Calculated properties

Q: What does optB88-vdW//rev-vdW-DF2 give for splitting of chemisorbed CH2CHCH2 into adsorbed CH2CHCH and a hydrogen adatom on Al-terminated Ni2Al3(10-11) (remark: not checked against measurements)?
A: The reaction energy (each species adsorbed separately) is 0.13 eV.

Q: What does optB88-vdW//rev-vdW-DF2 give for the reaction RuCl* → Ru* + Cl* on Ru/Si-terminated CsCl-type RuSi(110) precovered with 14.4 Si per nm² (0.97 nm² cell) (remark: the same calculation in rev-vdW-DF2 missed its lab check on clean surfaces' barriers; an adsorbed state may be short-lived; the surface itself rearranges)?
A: The activation barrier from the adsorbed reactant is 0.03 eV.

Q: What does RPBE give for a single Hf adatom on the bare Ti termination of TiN(111) (remark: the same calculation in r2SCAN+rVV10 missed its lab check on metal adatoms; the program warned about an electronic state; the slab's magnetism may be an artefact)?
A: The adsorption energy from the free atom (negative if bound) is -4.790 eV.

Task: estimate the r2SCAN+rVV10 result for the reaction AsH2C(CH3)3(g) → AsHC(CH3)3* + H* (dissociative adsorption) at the two atoms of one dimer (bare As and bare As) on clean InAs(001)-(2×4)β2 (outermost-layer dimer, 2.96 nm² slab cell).
Answer: zero-point correction to the transition-state energy (relative to the separated reactants) -0.09 eV and zero-point correction to the reaction energy (from the separated reactants to the product) 0.00 eV

Q: What does r2SCAN+rVV10 give for the etch step (*Ge)(*Si)(*SiI)GeI → (*Ge)(*Si)GeI2 + *Si (I moving from its neighbour; once the site has reacted with 1 I2) on bare Si0.5Ge0.5(100), with buckled dimers (p(2×2)) (1.22 nm² cell) (remark: its k-points omit Γ, so the gap may be too wide; one random arrangement of the alloy)?
A: The highest occupied level of the slab (before the step, relative to vacuum) is -5.53 eV and the lowest unoccupied level of the slab (before the step, relative to vacuum) is -4.86 eV.

Q: What does binary-encounter-Bethe (BEB) theory on Hartree-Fock orbitals with an ωB97M-V threshold give for gaseous AlOF2 (name: difluorooxoaluminium) (remark: this method missed its lab check)?
A: The peak total electron-impact ionization cross section is 5.11 Å².

Q: What does PBEsol on r2SCAN geometries give for P on Cu's site in amorphous Cu50Zr50 (mean over sites) (remark: not checked against measurements; a learned potential made the glass; only 1 site gave a value; sites were chosen for an easy hop of the host's atom)?
A: The binding energy to a neighbouring Cu vacancy (positive if they attract) is 0.06 eV and the barrier to hop into a neighbouring Cu vacancy is 0.33 eV.

Q: What does HSE06//r2SCAN+rVV10 give for the removal of one surface atom as NH3(g) on GaN(10-10) with 8.1 × 10¹⁴ HF cm⁻² adsorbed, terminated by one F on each top Ga and one H on each top N (periodic surface cell, 0.99 nm² in area) (remark: not checked against measurements; a rebuilt layer, which a real surface needn't reach; an upper bound)?
A: The removal energy (at the easiest site found, with any ligands taken from the surface) is 1.45 eV.

Task: estimate the r2SCAN+rVV10 result for the band of the O-H stretch of hydrogen-bonded OH bonded to two Al (mixed with the O-H stretch of weakly hydrogen-bonded OH bonded to two Al; one mode per cell) at the reacting site after the step O-H* + SiH2Cl2 → O-SiH2Cl* + HCl on hydroxylated α-Al2O3(0001) surface with 15.3 bridging OH groups per nm² (computational cell 1.4 nm² in area) (remark: not checked against measurements; the product may have lower forms).
Answer: infrared intensity (per cell, field normal to the surface) 0.2 km/mol

Q: What does r2SCAN give for a Ga atom (neighbours O at 1.82, 1.85, 1.88 and 1.88 Å; nearest metal Ga at 3.06 Å; 2.41 Å from the defect) at interstitial H (charge +1; as a hydroxyl; nearest metals Ga at 2.4 Å, Ga at 2.6 Å, In at 2.7 Å, Ga at 2.8 Å and Ga at 3.0 Å) in non-crystalline In–Ga–Zn oxide with [In]:[Ga]:[Zn] = 2:3:1 (remark: such values missed their lab check; a learned potential made the glass)?
A: The quadrupole coupling C_Q of ⁷¹Ga is -14.6 MHz and the field-gradient asymmetry η is 0.61.

Q: What does PBEsol give for the band of the In-O stretch of OH bonded to Hf and In (one mode per cell) at the reacting site after the step O-HfCl3* + H2O → O-HfCl2(OH)* + HCl (earlier: HfCl4 binds at O-H and loses Cl as HCl) on amorphous InGaZnO4 with a surface OH density of 6.9 nm⁻² (computational cell 1.2 nm² in area) (remark: one small patch, and a learned potential made the glass; other bonds also changed, which the equation doesn't show; the product may have lower forms)?
A: The mean length of the stretching bonds is 2.110 Å.

Task: estimate the transition-state theory on rev-vdW-DF2//r2SCAN+rVV10 result for the reaction (O)2BCl* + H2O → (O)2B(OH)* + HCl (co-reactant's ligand exchange; following O-H* + BCl3 → O-BCl2* + HCl and then O-H* + O-BCl2* → (O)2BCl* + HCl; the grafted B is bonded to two O of the surface) on amorphous SiO2 with 4.1 OH per nm² (1.45 nm² cell) (remark: r2SCAN+rVV10 missed its lab check on barriers; one patch of a glass that a learned potential made).
Answer: log10 of the rate of crossing the barrier in s⁻¹ (from the gas at 1 Torr, per free site, 100 °C) 1.2, log10 of the rate of crossing the barrier in s⁻¹ (from the gas at 1 Torr, per free site, 200 °C) 1.1, log10 of the rate of crossing the barrier in s⁻¹ (from the gas at 1 Torr, per free site, 300 °C) 0.9, log10 of the rate of crossing the barrier in s⁻¹ (from the gas at 1 Torr, per free site, 400 °C) 0.9, log10 of the rate constant of crossing the barrier in s⁻¹ (from the adsorbed state, 100 °C) 8.5 and log10 of the rate constant of crossing the barrier in s⁻¹ (from the adsorbed state, 200 °C) 9.3

Q: What does RPBE//rev-vdW-DF2 give for the reaction Ir(MeCp)(cod)* + O* → Ir(MeCp)* + cyclo[CH(O)CH2CH2CHCHCH2CH2CH]* on Ir(111) precovered with 5.0 O per nm² (1.61 nm² cell, cod: 1,5-cyclooctadiene) (remark: DFT didn't follow the whole path)?
A: The activation barrier from the separately adsorbed reactants is 2.24 eV.

Q: What does r2SCAN give for a Zn atom (bonded to 4 O; 2.72 Å from the defect) at an O vacancy holding two H (charge 0; as two H on metals; the missing O was bonded to 2 In and 2 Zn; nearest metals Zn at 1.9 Å, In at 2.2 Å, In at 2.5 Å, Zn at 2.7 Å and Zn at 3.6 Å) in indium zinc oxide (amorphous, 1 In per 5 Zn) (remark: not checked against measurements; a learned potential made the glass; with the core hole its sign may differ)?
A: The initial-state Zn 1s binding-energy shift (relative to its element's mean in the defect-free film) is -0.12 eV and the initial-state Zn 1s binding-energy shift (relative to the same atom without the defect) is -0.21 eV.

Q: What does r2SCAN molecular dynamics give for the recoil ejection of SiF from the surface of β-Si3N4(0001) with 6.0 F and 6.0 NH per nm² (kick 50° from the outward normal at a random open azimuth to the group SiF as a whole, which has 3 Si-N bonds to the surface and whose Si lies 1.28 Å below the highest atom, 1.50 nm² cell at 0 K, one trajectory after a recoil of 27.73 eV)?
A: The force pulling the SiF back (at 89.52 fs) is 0.05 eV/Å.

Task: estimate the r2SCAN+rVV10 result for a free-standing (-111) slab of monoclinic (P21/c) ZrO2 with 6 cation layers (unpassivated, 1 Hf on Zr sites per 44 Å² surface cell, dopants in the top cation layer) (remark: not checked against measurements).
Answer: solution energy (taking up monoclinic HfO2 and giving off monoclinic ZrO2) 0.083 eV per Hf and change on doping in the vacuum-level step (face near the dopants minus far face) 0.05 eV

Q: What does r2SCAN give for I trapped at a vacancy of O in IrO2 (P42/mnm) (I next to 4 Ir and 6 O, including the vacancy's formation, I taken from HI with release of H2, removed O referred to the pure element) (remark: not checked against measurements)?
A: The solution energy (without zero-point energy) is 7.55 eV and the solution energy (with zero-point energy) is 7.59 eV.

Q: What does RPBE//rev-vdW-DF2 give for the reaction Mo(PF3)6* → Mo(PF3)5* + PF3* on Mo/N-terminated β-Mo2N(001) (remark: a lower path, on which other bonds change too, may exist; only an estimate, as no saddle converged; further bonds break past the saddle)?
A: The energy of the transition state relative to the gas-phase reactant is 2.41 eV.

Task: estimate the ωB97M-V//ωB97X-D3(BJ) result for the gas-phase oxidative addition Ru(acac)2(CO) + HI → RuH(acac)2I(CO) (acac: acetylacetonate) (remark: this method missed its lab check on activation energies).
Answer: transition-state enthalpy at 298 K (relative to the separated reactants, singlet path, step 2 of 2) 20.3 kJ/mol

Q: What does r2SCAN give for interstitial O at the interfaces of SiO2 on both polar surfaces of GaN (0.2 Å into the GaN from interface 1, the Ga face, (0001), of GaN against SiO2, bonded to 4 Ga at charge +2, bonded to 3 Ga at charge -2, Fermi level at the VBM of GaN, against O2 molecules) (remark: one site in one model; not converged with the cell's size; its depth differs with its charge; not checked against measurements)?
A: The formation energy (charge -1) is 1.48 eV and the formation energy (charge -2) is 3.59 eV.

Q: What does HSE06 on r2SCAN+rVV10 geometries give for an α-In2Se3-type monolayer of AlGaSeTe2 with Te-Al-Se-Ga-Te stacking from the bottom (optimized from a polar initial structure, lower metal tetrahedrally and upper metal octahedrally coordinated) (remark: not checked against measurements; the polar form is unstable; another form is lower than the polar one)?
A: The calculated band gap is 1.20 eV.

Q: What does PBE0-D3(BJ)/SMD//B3LYP-D4 with no outer waters give for the aqueous complexation reaction [TiO(H2O)5]2+ + C2H4O3 = [Ti(C2H3O3)(OH)(H2O)4]2+ + H2O (ligand, in any protonation state: glycolate) (remark: not checked against measurements, and ωB97M-V/SMD's mean absolute error on binding constants is 9.3 log units)?
A: The log10 of the equilibrium constant at 25 °C is 0.3.

Q: What does HSE06 give for C on O's site next to N on O's site in monoclinic ZrO2 (P21/c) (charge +2, spin 1/2, on the O site with 3 Zr at a mean 2.09 Å and the O site with 3 Zr at a mean 2.09 Å, about C1 symmetry, nucleus: Zr with 5 O at 2.06 to 2.18 Å, 1 N at 2.28 Å and 1 C at 2.29 Å, 2.29 Å from the atom with the most spin) (remark: hardly checked against measurements for such a metal; much of the isotropic part may be the PAW potential's error; the isotropic part is numerically unsure by about 3 MHz; the orbital term is left out, and may be large; the isotropic part lacks core polarization)?
A: The principal ⁹¹Zr hyperfine value (smallest in size) is -6.84 MHz, the principal ⁹¹Zr hyperfine value (middle in size) is 35.7 MHz and the principal ⁹¹Zr hyperfine value (largest in size) is 50.4 MHz.

Task: estimate the result of a mean-field microkinetic model on rev-vdW-DF2 (worse than guessing on published processes) for a three-step thermal ALD cycle Ru(dmpd)2 → O2 → H2 depositing Ru on Ru(0001) (doses: 10 Pa for 2 s then 100 Pa for 10 s then 100 Pa for 10 s, with 5 s purges, dmpd: 2,4-dimethylpentadienyl) (remark: this model missed its lab check; the model has no sink for the precursor's carbon, so any that stays limits growth; no growth of Ru; that may be false, as this functional puts deposition too far uphill).
Answer: net Ru growth per cycle (200 °C) 0.081 atoms/nm²

Task: estimate the DLPNO-CCSD(T)/CBS//B3LYP-D4 plus ωB97M-V/SMD solvation result for the aqueous cleavage of the Si-Si bond of Si(OH)3-SiH2BH3⁻ (a cluster model of boron-doped silicon) by water (3 additional explicit water molecules, pure water, associative mechanism) (remark: this method missed its lab check).
Answer: Gibbs energy barrier at 25 °C (largest rise from the reactants or any minimum reached first) 169.5 kJ/mol and log10 of the Eyring rate per bond in s⁻¹ (25 °C, in pure water) -16.9

Q: What does HSE06 give for an O atom (bonded to 1 Ga at 1.89 Å and 2 In at 2.06 to 2.12 Å; 4.4 Å from the defect's centre; 4.4 Å into the amorphous InGaZnO4 from the interface) at C on O's site with added H (charge +5; 2.7 Å into the amorphous InGaZnO4 from the interface) in a stack of amorphous Al2O3 on amorphous InGaZnO4 (remark: one small model of the interface; includes a wider rearrangement of the stack; atoms move off their sites)?
A: The intrinsic-atomic-orbital (IAO) charge of O (ground state) is -0.82 e.

Q: What does ωB97M-V/SMD//B3LYP-D4 give for the aqueous reaction HF + H4F2N2Si2 (SMILES F[Si]1(F)N[SiH2]N1) → SiF3(NHSiH2NH2) (undissociated molecules at 1 mol/L in pure water, no explicit solvent) (remark: checked against only a few measurements; the continuum hydrates HF too weakly)?
A: The Gibbs energy of reaction at 25 °C is -123.0 kJ/mol and the electronic energy of reaction is -158.9 kJ/mol.

Q: What does r2SCAN+rVV10 give for the reaction OH* → O* + H* (ligand's decomposition on a metal; following H2O → OH* + H) on bare Cu(111) (0.88 nm² cell)?
A: The Bader charge of the reacting O atom at the transition state is -0.97 e and the Bader charge of the reacting H atom at the transition state is 0.04 e.

Task: estimate the r2SCAN result for an O atom (bonded to 4 Ga; to 3 Ga without the defect; 2.81 Å from the defect) at an O vacancy holding one H (charge +1; as H on metal; the missing O was bonded to 1 In and 2 Ga; nearest metals Ga at 1.7 Å, Ga at 1.8 Å, In at 2.6 Å, Ga at 3.3 Å and In at 3.7 Å) in indium gallium oxide (amorphous, 1 In per 5 Ga) (remark: such values missed their lab check; a learned potential made the glass).
Answer: quadrupole coupling C_Q of ¹⁷O -1.95 MHz and field-gradient asymmetry η 0.22

Q: What does HSE06 give for H_i-Al_Ti in rutile (titanium(IV) oxide) (charge +1, spin 1/2, about C1 symmetry, nucleus: O with 1 Al at 1.94 Å and 2 Ti at 2.14 to 2.16 Å, with the most spin)?
A: The net p spin on the atom (in its PAW sphere) is 0.701 electrons.

Q: What does r2SCAN give for a Zn atom (bonded to 4 O and 1 H; to 4 O without the defect; 1.98 Å from the defect) at an O vacancy with one H 3.5 Å away (charge -1; as H on metal; the missing O was bonded to 2 Ga and 1 Zn; the metals nearest to the vacant site are Ga at 1.3 Å, Ga at 1.8 Å, Zn at 2.1 Å, Ga at 3.2 Å and Ga at 3.5 Å) in gallium zinc oxide (amorphous, 2 Ga per 1 Zn) (remark: such values missed their lab check; a learned potential made the glass; metals trap two of the electrons; the sign means little, as η is near 1)?
A: The quadrupole coupling C_Q of ⁶⁷Zn is 16.5 MHz and the field-gradient asymmetry η is 0.96.

Task: estimate the HISS result for the P_Al defect in wurtzite aluminium nitride (P6_3mc) (spin state with total moment 1 μB for defect charge -3 and 0 μB for defect charge -4) (remark: one charge is never the lowest (negative U); an unsure charge correction).
Answer: mass-weighted displacement ΔQ between the charge states (-3/-4) 1.48 amu^½ Å and largest displacement of an atom between the charge states (-3/-4) 0.21 Å